We ran TPSS on the (001) surface of PtS2 (Fd-3m) (10.0 Å film) and found that its ionisation energy is 5.67 eV.
We ran r²SCAN on SrPtAl$_6$ (P4/mmm, no. 123) and found that its a-axis length is 4.328 angstrom, its c lattice constant is 8.507 angstrom, its D$_{calc}$ is 4.634 g/cm^3, its mean NN distance is 2.668 angstrom and its average distance between Sr and its 16 nearest neighbours is 3.457 angstrom.
When MgIrRhAl (F$\bar{4}$3m, no. 216) is calculated with vdW-DF2 (remark: without LO-TO splitting), the top zone-centre optical mode is 314 cm^-1.
When the (100) surface of Cs2PbCl2Br2 (I4/mmm) (11.2 Å film) is calculated with PBEsol, the electron affinity (EA) is 2.43 eV.
When Ge3O4 (P42/mbc) is calculated with r²SCAN, the V/N is 13.1 A^3/atom.
When a neutral vacant Ni site (Va$_{\mathrm{Ni}}$) (12-fold site) in Ni$_{12}$P$_5$ (P$\bar{1}$, no. 2) (34-atom supercell) is calculated with HSE06, the DOS within ~0.4 eV of E$_F$ is 0.361 states/eV per atom.
When a neutral Ru vacancy (12-fold site) in Ru2Si (C2/m) (36-atom cell, Si-rich) is calculated with rMS-RPBEl (remark: doubtful: it includes the strain energy of another functional's geometry), the energy of formation is 2.10 eV.
When Ti8AlS9 (Cc) (middle pair) is calculated with HSE06, the DOS within ~0.4 eV of E$_F$ is 0.231 states/eV per atom.